Relaxed structures from a DFT study of interstitial Li at the P core of the 90° Shockley partial in GaP (F-43m)

They can include metastable forms and reference structures, such as a clean host or a free molecule. Learned potentials proposed many of the starting structures, and made any amorphous part.

The defect in the dipole's cell (Ga288LiP288, charge +1), relaxed in r2SCAN:
577
Lattice="18.8726 -18.9398 0.0166 21.1277 18.9398 -0.0294 0 0 15.4207" pbc="T T T"
Ga 21.847 -15.38 0.011
P 15.074 -13.01 0.01
P 21.749 -13.017 0.007
Ga 17.309 -12.22 0.011
P 10.561 -9.851 0.021
P 17.277 -9.855 0.008
Ga 19.509 -9.074 0.006
P 19.543 -6.709 0.006
P 26.16 -6.723 0.001
Ga 28.377 -5.974 0.02
Ga 8.266 -5.872 0.016
Ga 21.771 -5.928 0.003
P 21.885 -3.557 0.001
P 28.444 -3.602 0.016
P 34.832 -3.647 -0.008
P 8.176 -3.513 0.013
Ga 3.655 -2.752 0.013
Ga 17.495 -2.757 0
Ga 24.119 -2.811 -0.004
P 17.832 -0.406 0
Ga 1.049 0.399 0.015
Ga 7.591 0.39 0.048
Li 24.78 1.968 -0.011
P 34.082 2.716 0.003
P 20.315 2.76 -0.004
P 13.811 2.885 -0.009
Ga 15.999 3.609 -0.001
Ga 22.518 3.605 -0.006
Ga 36.311 3.568 -0.013
P 22.678 5.945 -0.002
P 29.434 5.878 0.035
P 16.071 5.95 0.006
Ga 18.272 6.726 -0.002
Ga 24.922 6.717 0.002
Ga 31.689 6.699 0
P 11.668 9.046 -0.011
P 18.294 9.077 0.003
P 24.956 9.078 -0.001
Ga 13.875 9.808 0.026
Ga 20.501 9.873 -0.006
Ga 27.194 9.873 0.01
P 20.463 12.232 -0.01
P 27.165 12.239 -0.006
Ga 16.047 12.943 -0.006
Ga 22.678 13.024 -0.012
P 22.565 15.383 -0.022
Ga 18.124 16.151 -0.021
P 3.295 -0.4 0.067
Ga 29.466 3.5 0.094
P 13.851 12.156 0.068
Ga 30.664 -2.898 0.223
Ga 13.387 0.586 0.232
P 31.268 -0.602 0.75
Ga 11.162 0.582 1.293
P 33.332 -0.6 1.642
P 11.774 -3.425 1.788
P 10.553 2.828 1.824
P 16.323 -16.168 1.935
Ga 18.543 -15.369 1.938
P 18.429 -13.012 1.936
P 25.041 -12.985 1.913
Ga 13.921 -12.247 1.94
Ga 20.648 -12.227 1.934
P 13.912 -9.862 1.933
P 20.614 -9.865 1.931
P 27.218 -9.865 1.915
Ga 16.158 -9.067 1.938
Ga 22.828 -9.076 1.931
Ga 29.439 -9.148 1.928
P 29.432 -6.811 1.936
P 16.196 -6.695 1.941
P 22.857 -6.715 1.93
P 9.452 -6.625 1.939
Ga 25.074 -5.951 1.928
Ga 18.443 -5.918 1.936
Ga 11.713 -5.81 1.874
P 18.568 -3.551 1.939
P 25.172 -3.582 1.929
P 4.824 -3.527 1.948
Ga 33.753 -2.923 1.933
Ga 20.813 -2.76 1.931
Ga 27.388 -2.84 1.938
Ga 14.124 -2.696 1.903
P 27.727 -0.475 1.879
P 21.132 -0.401 1.908
Ga 23.384 0.375 1.892
Ga 37.754 0.413 1.893
P 4.071 2.762 1.921
P 17.037 2.76 1.928
P 23.672 2.777 1.941
Ga 32.853 3.444 1.932
Ga 6.241 3.607 1.889
Ga 19.242 3.565 1.932
Ga 12.714 3.668 1.898
P 32.797 5.845 1.92
P 19.356 5.922 1.928
P 26.059 5.918 1.926
P 12.762 5.995 1.925
Ga 8.368 6.734 1.873
Ga 14.976 6.715 1.934
Ga 21.568 6.729 1.931
P 14.983 9.058 1.95
P 21.611 9.088 1.926
P 28.338 9.076 1.939
Ga 17.184 9.846 1.932
Ga 23.837 9.88 1.926
P 17.147 12.199 1.931
P 23.81 12.243 1.919
Ga 19.344 13.004 1.92
Ga 26.041 13.05 1.924
P 19.232 15.363 1.906
Ga 21.425 16.17 1.903
P 21.104 18.531 1.905
Ga 9.445 -9.018 1.953
Ga 31.628 -6.062 2.039
Ga 7.058 -2.682 1.979
P 14.637 -0.382 1.977
Ga 4.446 0.406 1.978
Ga 16.832 0.396 1.953
Ga 26.005 3.562 1.966
Ga 28.322 6.691 1.971
P 6.732 -0.329 2.099
P 30.498 2.656 2.075
P 31.589 -3.721 2.172
Ga 29.879 0.363 2.386
P 11.317 -0.349 3.521
Ga 26.606 0.385 3.746
Ga 34.303 0.389 3.717
Ga 26.117 -9.12 3.848
P 12.816 -6.629 3.834
Ga 10.757 -2.641 3.768
P 24.403 -0.416 3.831
P 36.595 -0.413 3.76
Ga 1.071 0.404 3.84
P 34.053 2.739 3.839
P 13.741 2.764 3.814
P 7.281 2.886 3.837
Ga 36.304 3.556 3.825
Ga 9.478 3.653 3.769
P 22.694 5.938 3.85
P 9.466 5.992 3.795
Ga 11.67 6.74 3.849
P 24.976 9.097 3.85
P 20.455 12.22 3.847
P 27.22 12.295 3.847
Ga 22.668 13.015 3.844
P 22.551 15.372 3.833
Ga 18.123 16.17 3.825
P 19.648 -16.175 3.864
Ga 21.856 -15.379 3.868
P 15.07 -13.021 3.862
P 21.745 -13.022 3.861
Ga 17.307 -12.228 3.861
Ga 23.95 -12.234 3.855
P 10.562 -9.86 3.874
P 17.279 -9.864 3.86
P 23.909 -9.88 3.856
Ga 19.51 -9.079 3.859
Ga 12.798 -9.02 3.854
P 26.118 -6.777 3.856
P 19.548 -6.715 3.858
Ga 28.338 -6.099 3.863
Ga 15.083 -5.872 3.866
Ga 21.772 -5.924 3.856
Ga 8.339 -5.766 3.873
P 28.333 -3.775 3.854
P 21.893 -3.559 3.853
P 34.839 -3.621 3.877
P 15.18 -3.502 3.874
P 8.358 -3.355 3.874
Ga 3.633 -2.762 3.864
Ga 24.116 -2.779 3.851
Ga 17.469 -2.741 3.866
P 3.297 -0.405 3.862
P 17.827 -0.391 3.914
Ga 13.527 0.386 3.887
Ga 20.077 0.4 3.874
P 27.087 2.713 3.886
P 20.336 2.761 3.852
Ga 15.945 3.545 3.85
Ga 22.554 3.583 3.893
P 16.043 5.905 3.859
P 29.431 5.866 3.922
Ga 18.25 6.698 3.856
Ga 24.936 6.727 3.859
Ga 31.686 6.687 3.857
P 11.664 9.076 3.856
P 18.282 9.055 3.856
Ga 13.883 9.8 3.885
Ga 20.49 9.861 3.854
Ga 27.219 9.91 3.86
P 13.868 12.137 3.925
Ga 16.047 12.96 3.865
Ga 29.417 3.481 3.992
Ga 30.449 -2.928 4.101
Ga 7.727 0.579 4.098
P 29.884 -0.617 4.65
Ga 9.946 0.575 5.163
P 27.806 -0.607 5.511
P 33.422 -0.465 5.69
Ga 37.729 0.403 5.7
P 10.52 2.821 5.68
Ga 12.72 3.573 5.748
Ga 8.372 6.727 5.738
P 21.116 18.541 5.733
P 16.302 -16.176 5.785
Ga 18.53 -15.38 5.79
P 18.421 -13.019 5.792
P 25.039 -12.984 5.795
Ga 13.952 -12.209 5.79
Ga 20.642 -12.234 5.79
P 20.607 -9.872 5.788
P 27.221 -9.866 5.776
P 13.928 -9.838 5.778
Ga 16.171 -9.058 5.786
Ga 22.821 -9.084 5.782
Ga 29.435 -9.126 5.802
Ga 9.443 -9.023 5.801
P 29.431 -6.787 5.811
P 16.209 -6.694 5.78
P 22.846 -6.726 5.785
P 9.451 -6.631 5.798
Ga 25.062 -5.971 5.784
Ga 18.453 -5.916 5.784
Ga 11.709 -5.814 5.78
P 4.8 -3.552 5.785
P 18.582 -3.554 5.78
P 25.137 -3.614 5.784
P 11.761 -3.424 5.778
Ga 27.345 -2.918 5.762
Ga 20.825 -2.758 5.782
Ga 33.733 -2.832 5.789
Ga 7.019 -2.696 5.783
Ga 14.082 -2.676 5.823
P 21.157 -0.403 5.788
Ga 4.291 0.398 5.82
Ga 16.678 0.403 5.835
Ga 23.382 0.414 5.773
P 4.064 2.765 5.783
P 17.019 2.757 5.783
P 23.685 2.766 5.785
Ga 32.927 3.549 5.805
Ga 6.244 3.608 5.787
Ga 19.239 3.551 5.781
Ga 25.947 3.561 5.781
P 12.751 5.929 5.763
P 19.353 5.913 5.781
P 26.047 5.922 5.787
P 32.846 5.914 5.782
Ga 14.958 6.692 5.789
Ga 21.571 6.716 5.781
Ga 28.301 6.709 5.823
P 14.977 9.041 5.808
P 21.609 9.076 5.778
P 28.331 9.088 5.794
Ga 17.182 9.83 5.783
Ga 23.835 9.868 5.777
P 17.153 12.182 5.782
P 23.802 12.229 5.77
Ga 19.343 13.009 5.772
Ga 26.03 13.031 5.769
P 19.231 15.372 5.757
Ga 21.427 16.178 5.759
Ga 31.636 -6.05 5.865
P 31.606 -3.706 5.949
P 6.479 -0.383 5.856
P 14.387 -0.325 5.942
P 30.69 2.706 5.93
Ga 31.29 0.41 6.233
P 9.794 -0.374 7.371
Ga 10.402 -2.665 7.616
P 24.55 -0.41 7.632
Ga 26.853 0.389 7.581
Ga 34.537 0.374 7.572
Ga 9.493 3.623 7.623
P 19.64 -16.176 7.72
Ga 21.847 -15.379 7.722
P 15.074 -13.01 7.721
P 21.749 -13.016 7.718
Ga 17.309 -12.22 7.721
Ga 23.946 -12.194 7.711
P 10.561 -9.852 7.731
P 17.278 -9.854 7.718
P 23.921 -9.843 7.711
Ga 19.51 -9.072 7.716
Ga 26.138 -9.08 7.702
Ga 12.806 -9.045 7.71
P 12.843 -6.669 7.688
P 19.546 -6.707 7.716
P 26.16 -6.722 7.712
Ga 28.376 -5.969 7.73
Ga 8.266 -5.872 7.726
Ga 15.103 -5.898 7.711
Ga 21.773 -5.92 7.713
P 21.899 -3.552 7.711
P 28.441 -3.598 7.725
P 34.832 -3.647 7.702
P 8.176 -3.513 7.723
P 15.229 -3.539 7.706
Ga 3.655 -2.752 7.723
Ga 17.496 -2.756 7.711
Ga 24.126 -2.76 7.704
P 17.835 -0.406 7.711
P 36.739 -0.42 7.659
Ga 1.049 0.399 7.725
Ga 20.061 0.404 7.695
P 27.115 2.736 7.675
P 34.082 2.717 7.713
P 7.332 2.774 7.693
P 20.334 2.76 7.706
P 13.811 2.885 7.702
Ga 15.999 3.608 7.71
Ga 22.568 3.569 7.704
Ga 36.31 3.568 7.698
P 22.683 5.927 7.708
P 29.434 5.87 7.744
P 9.462 5.965 7.66
P 16.072 5.95 7.716
Ga 11.672 6.706 7.688
Ga 18.273 6.725 7.709
Ga 24.921 6.713 7.713
Ga 31.682 6.697 7.711
P 11.668 9.045 7.7
P 18.294 9.077 7.713
P 24.956 9.076 7.709
Ga 13.875 9.808 7.736
Ga 20.501 9.874 7.705
Ga 27.193 9.872 7.721
P 20.463 12.232 7.701
P 27.165 12.239 7.704
Ga 16.047 12.944 7.704
Ga 22.677 13.025 7.698
P 22.565 15.383 7.688
Ga 18.123 16.151 7.689
P 3.295 -0.4 7.777
Ga 7.591 0.39 7.758
Ga 29.421 3.484 7.799
P 13.851 12.156 7.778
Ga 30.661 -2.896 7.933
Ga 13.387 0.586 7.942
P 31.265 -0.602 8.458
Ga 11.162 0.582 9.003
P 33.329 -0.599 9.352
P 11.774 -3.426 9.498
P 10.552 2.828 9.534
P 16.323 -16.168 9.645
Ga 18.543 -15.369 9.649
P 18.429 -13.012 9.646
P 25.041 -12.985 9.623
Ga 13.919 -12.247 9.649
Ga 20.648 -12.226 9.644
P 13.912 -9.862 9.643
P 20.614 -9.865 9.641
P 27.218 -9.865 9.625
Ga 16.158 -9.067 9.647
Ga 22.828 -9.075 9.641
Ga 29.439 -9.148 9.638
P 29.432 -6.811 9.644
P 22.858 -6.714 9.639
P 9.452 -6.626 9.649
Ga 18.444 -5.916 9.645
Ga 25.074 -5.946 9.636
Ga 11.713 -5.811 9.584
P 25.17 -3.579 9.63
P 18.572 -3.549 9.648
Ga 33.753 -2.922 9.642
Ga 20.817 -2.753 9.633
Ga 27.383 -2.828 9.645
Ga 14.124 -2.696 9.613
P 27.713 -0.464 9.574
P 21.146 -0.397 9.615
Ga 23.404 0.404 9.56
Ga 37.753 0.413 9.603
P 4.071 2.762 9.631
P 17.039 2.76 9.636
P 23.702 2.757 9.614
Ga 32.846 3.442 9.641
Ga 25.979 3.534 9.619
Ga 6.241 3.607 9.599
Ga 19.246 3.561 9.632
Ga 12.713 3.668 9.608
P 32.796 5.843 9.629
P 19.358 5.92 9.636
P 26.057 5.903 9.632
P 12.762 5.995 9.635
Ga 8.368 6.735 9.584
Ga 14.975 6.715 9.643
Ga 21.573 6.726 9.631
P 21.612 9.086 9.634
P 28.337 9.073 9.648
Ga 17.184 9.846 9.642
Ga 23.837 9.881 9.633
P 17.147 12.199 9.641
P 23.81 12.244 9.629
Ga 19.343 13.005 9.63
Ga 26.04 13.05 9.634
P 19.231 15.363 9.617
Ga 21.425 16.171 9.614
P 21.103 18.531 9.615
Ga 9.444 -9.019 9.662
P 16.197 -6.694 9.65
Ga 31.628 -6.063 9.748
P 4.823 -3.527 9.658
Ga 7.057 -2.682 9.689
P 14.638 -0.382 9.687
Ga 4.446 0.406 9.689
Ga 16.832 0.396 9.661
Ga 28.314 6.685 9.673
P 14.983 9.058 9.66
P 6.732 -0.328 9.809
P 30.495 2.657 9.775
P 31.59 -3.722 9.879
Ga 29.866 0.368 10.081
P 11.317 -0.349 11.231
Ga 26.605 0.387 11.446
Ga 34.302 0.389 11.425
P 12.816 -6.629 11.544
Ga 10.757 -2.641 11.478
P 24.402 -0.414 11.519
P 36.594 -0.413 11.47
Ga 1.071 0.404 11.55
P 34.052 2.739 11.547
P 13.741 2.764 11.523
P 7.281 2.886 11.547
Ga 22.557 3.582 11.504
Ga 36.304 3.555 11.535
Ga 9.478 3.653 11.479
P 9.466 5.992 11.505
P 22.55 15.372 11.543
Ga 18.123 16.17 11.536
P 19.649 -16.175 11.574
Ga 21.856 -15.379 11.578
P 15.07 -13.021 11.572
P 21.746 -13.022 11.572
Ga 17.306 -12.228 11.572
Ga 23.95 -12.234 11.565
P 10.562 -9.86 11.583
P 17.279 -9.864 11.57
P 23.909 -9.88 11.566
Ga 19.51 -9.079 11.568
Ga 26.117 -9.12 11.558
Ga 12.798 -9.02 11.564
P 26.118 -6.777 11.564
P 19.548 -6.715 11.567
Ga 28.339 -6.099 11.571
Ga 15.083 -5.872 11.575
Ga 21.772 -5.924 11.564
Ga 8.339 -5.766 11.582
P 28.335 -3.775 11.557
P 21.893 -3.559 11.559
P 34.839 -3.621 11.587
P 15.181 -3.502 11.584
P 8.358 -3.355 11.585
Ga 3.633 -2.762 11.575
Ga 24.116 -2.777 11.551
Ga 17.47 -2.74 11.572
P 3.297 -0.405 11.572
P 17.829 -0.391 11.623
Ga 13.527 0.386 11.596
Ga 20.079 0.4 11.568
P 27.086 2.715 11.566
P 20.338 2.761 11.559
Ga 15.945 3.545 11.557
P 16.043 5.906 11.569
P 22.694 5.937 11.557
P 29.431 5.866 11.627
Ga 11.67 6.74 11.559
Ga 18.25 6.698 11.561
Ga 24.936 6.728 11.55
Ga 31.686 6.686 11.565
P 11.664 9.076 11.566
P 18.282 9.055 11.565
P 24.976 9.097 11.557
Ga 13.883 9.8 11.595
Ga 20.49 9.861 11.561
Ga 27.219 9.91 11.567
P 13.868 12.137 11.635
P 20.455 12.22 11.557
P 27.22 12.295 11.557
Ga 16.047 12.96 11.575
Ga 22.668 13.014 11.554
Ga 29.415 3.481 11.691
Ga 30.453 -2.932 11.808
Ga 7.727 0.579 11.808
P 29.896 -0.618 12.348
Ga 9.946 0.575 12.873
P 27.817 -0.624 13.197
P 33.424 -0.465 13.401
Ga 23.37 0.389 13.449
Ga 37.729 0.402 13.41
P 10.52 2.821 13.39
Ga 25.972 3.591 13.438
Ga 8.372 6.727 13.448
P 21.116 18.541 13.443
P 16.302 -16.176 13.495
Ga 18.53 -15.38 13.5
P 18.42 -13.019 13.502
P 25.039 -12.984 13.505
Ga 13.953 -12.21 13.5
Ga 20.642 -12.234 13.5
P 20.606 -9.872 13.498
P 27.221 -9.866 13.486
P 13.928 -9.838 13.488
Ga 16.171 -9.059 13.496
Ga 22.821 -9.085 13.492
Ga 29.435 -9.126 13.512
Ga 9.445 -9.022 13.51
P 29.431 -6.787 13.52
P 16.208 -6.694 13.49
P 22.845 -6.726 13.494
P 9.451 -6.63 13.508
Ga 25.062 -5.975 13.492
Ga 18.452 -5.917 13.493
Ga 11.71 -5.813 13.49
P 4.8 -3.553 13.495
P 18.579 -3.555 13.489
P 25.137 -3.615 13.487
P 11.761 -3.424 13.488
Ga 27.35 -2.934 13.471
Ga 20.821 -2.763 13.485
Ga 33.734 -2.833 13.5
Ga 7.02 -2.696 13.493
Ga 14.083 -2.676 13.533
P 21.147 -0.405 13.495
Ga 4.291 0.397 13.531
Ga 16.679 0.403 13.542
P 4.064 2.765 13.493
P 17.017 2.757 13.491
P 23.657 2.788 13.461
Ga 32.93 3.548 13.513
Ga 6.244 3.608 13.497
Ga 12.721 3.573 13.458
Ga 19.235 3.554 13.48
P 12.751 5.929 13.473
P 19.351 5.915 13.489
P 26.048 5.939 13.492
P 32.845 5.914 13.491
Ga 14.958 6.692 13.498
Ga 21.567 6.719 13.481
Ga 28.308 6.715 13.526
P 14.978 9.041 13.518
P 21.609 9.078 13.486
P 28.332 9.091 13.503
Ga 17.182 9.829 13.493
Ga 23.835 9.868 13.485
P 17.153 12.182 13.492
P 23.802 12.229 13.48
Ga 19.344 13.009 13.482
Ga 26.03 13.031 13.478
P 19.231 15.372 13.468
Ga 21.427 16.178 13.469
Ga 31.637 -6.051 13.575
P 6.479 -0.383 13.566
P 30.689 2.702 13.633
P 31.607 -3.706 13.659
P 14.388 -0.325 13.652
Ga 31.292 0.406 13.945
P 9.794 -0.374 15.082
Ga 10.402 -2.664 15.327
P 24.57 -0.439 15.338
Ga 26.959 0.332 15.269
Ga 34.539 0.374 15.283
Ga 9.493 3.623 15.334
P 19.64 -16.176 15.43
Ga 23.946 -12.195 15.421
P 23.921 -9.843 15.421
Ga 26.138 -9.081 15.413
Ga 12.807 -9.045 15.42
P 12.843 -6.669 15.398
Ga 15.103 -5.899 15.421
P 15.228 -3.539 15.416
P 36.74 -0.421 15.369
Ga 20.057 0.401 15.404
P 27.128 2.732 15.381
P 7.333 2.774 15.404
P 9.462 5.965 15.37
Ga 11.672 6.706 15.398
